Calculated properties

Within r2SCAN, HgGa2Te2 (P-6m2) is found to have a calculated minimum direct energy gap of 1.35 eV.

SrLu₃GaSiO₉ (P2₁/c, no. 14) was studied in r2SCAN, where its magnetization M equals 0.00 μ_B/atom.

Be₁₂SiB₆ (P3m1, no. 156) was studied in r2SCAN, where its formation energy from the elements equals 0.02 eV per atom.

AcPb₃ (Cmcm, no. 63) was studied in r2SCAN, where its elastic shear modulus equals 23 GPa and its Young's modulus equals 59 GPa.

Within r2SCAN, Li₁₀Ca₉La₆Mg₄Au₁₆Te₁₅ (P4/mmm, no. 123) is found to have a mass density of 7.21 g/cc, a decomposition energy (negative if stable) of 54 meV per atom, a cohesive energy Ec of 3.77 eV per atom and a N(EF) of 0.22 per eV per atom.

Within r2SCAN, 2H-CuAlO₂ (temperature: 300) is found to have a c-axis κ_lat at room temperature from first-principles Boltzmann transport (r²SCAN) of 79.63 W/m·K. Experimentally, CuAlO2 (delafossite, R-3m) has a thermal conductivity of 3.5 W/(m K) (298 K).

MnV₅O₁₂ (C2/m, no. 12) was studied in r2SCAN+U, where its mass density equals 3.98 g/cc and its decomposition energy (negative if stable) equals 35 meV per atom.

Within r2SCAN+U, Cu2NiTiO4 (C2/m) is found to have a formation energy from the elements of -1.76 eV per atom.

ZnBeTe₂ (P-4m2, no. 115) was studied in HSE06, where its calculated bandgap energy equals 2.54 eV.

LaNiAsO₆ (P6₃22, no. 182) was studied in r2SCAN, Reuss's bound at 300 K, where its r2SCAN Reuss-averaged bulk modulus at room temperature equals 159.9 GPa.

Within r2SCAN with the coupling to phonons, Zr₃Al₂ (P4₂/mnm, no. 136) (spin-orbit: if heavy) is found to have a γ (r2SCAN, with SOC correction if any) of 27.81 mJ/(mol K²).

The (110) surface of Rb2LiFeF6 (Fm-3m) was studied in r2SCAN, where its surface energy equals 0.44 J m⁻².